Calculations on LiNaNbO6Ta [R3] with HSE06@PBE yield a computed electronic band gap of 5.11 eV.
With HSE06@PBE, we obtain for zinc-blende SnC [F-43m] a computed electronic band gap of 1.52 eV.